First-principles data

Q: What does SevenNet-l3i5+D3(BJ) (machine-learned potential) give for Al5P2As3 in R3m?
A: The lowest zone-centre optic mode frequency (negative when imaginary) is 50.69 cm^-1.

Task: estimate the CHGNet 0.3.0 (machine-learned potential) result for MoOS₃W in Amm2.
Answer: volume 17.7 Å³/atom

Task: estimate the PET-OMat-S (machine-learned potential) result for Mg₂SeTe in P6̄m2.
Answer: lowest zone-centre optic mode frequency (negative when imaginary) 101.2 cm^-1

Q: What does CHGNet 0.3.0 (machine-learned potential) give for rock-salt SSn in Fm3̄m?
A: The longitudinal sound velocity vl (polycrystalline) is 3.086 km s⁻¹, the isotropic aggregate VS is 1.046 km s⁻¹ and the elastic Debye temperature θD is 121.0 K.
Experimentally, SSn (Pnma) has a longitudinal speed of sound of 3.715 km/s (ultrasonic pulse echo) and a transverse speed of sound of 1701 m/s (ultrasonic pulse echo). Experimentally, SSn (orthorhombic, Pnma) has a Debye temperature of 270 K (80 K).